formula	system	method	remark	result
isolated B adatom on Nb(110)	-	r2SCAN+rVV10	not checked against measurements; one such structure, met by chance	adsorption energy from the free atom, once it has entered or rearranged the surface -6.435 eV
parallel bilayer of GaSe-type AlS on GaS midway between AbbA BccB and AbbA CaaC stacking	stacking listed bottom to top, anions in uppercase, layers strained to a common in-plane lattice constant	optB86b-vdW	not checked against measurements	energy relative to AbbA BccB stacking 12.67 meV per unit cell; interlayer spacing between the facing atomic planes 3.266 Å; electrostatic potential step (vacuum above minus below) 23.8 mV